The reaction Mn* + 2 Cl* + 2 Hacac(g) → Mn vacancy + Mn(acac)2(g) + 2 HCl(g) at a top Mn atom (originally bonded to 5 Cl) on MnCl2 surface with (10-14) orientation (1.58 nm² surface cell) was studied in ωB97M-V//r²SCAN+rVV10 (remark: r2SCAN+rVV10 missed its lab check on which materials etch), where its overall ΔE per removed atom equals 2.79 eV.